gaseous BF3, name: boron trifluoride by binary-encounter-Bethe (BEB) theory on Hartree-Fock orbitals with an ωB97M-V threshold (remark: not checked against measurements; its ionization threshold is unsure) → total electron-impact ionization cross section at 20 eV 0.177 Å², total electron-impact ionization cross section at 30 eV 1.36 Å², total electron-impact ionization cross section at 50 eV 2.92 Å², total electron-impact ionization cross section at 70 eV 3.67 Å², total electron-impact ionization cross section at 100 eV 4.10 Å², total electron-impact ionization cross section at 200 eV 3.93 Å²
gaseous SbF5, name: antimony pentafluoride by binary-encounter-Bethe (BEB) theory on Hartree-Fock orbitals with an ωB97M-V threshold (remark: not checked against measurements; its ionization threshold is unsure) → total electron-impact ionization cross section at 20 eV 0.297 Å², total electron-impact ionization cross section at 30 eV 2.48 Å², total electron-impact ionization cross section at 50 eV 5.18 Å², total electron-impact ionization cross section at 70 eV 6.46 Å², total electron-impact ionization cross section at 100 eV 7.16 Å², total electron-impact ionization cross section at 200 eV 6.81 Å²
gaseous HF, name: hydrogen fluoride by binary-encounter-Bethe (BEB) theory on Hartree-Fock orbitals with an ωB97M-V threshold (remark: not checked against measurements) → total electron-impact ionization cross section at 20 eV 0.181 Å², total electron-impact ionization cross section at 30 eV 0.702 Å², total electron-impact ionization cross section at 50 eV 1.28 Å², total electron-impact ionization cross section at 70 eV 1.54 Å², total electron-impact ionization cross section at 100 eV 1.67 Å², total electron-impact ionization cross section at 200 eV 1.56 Å²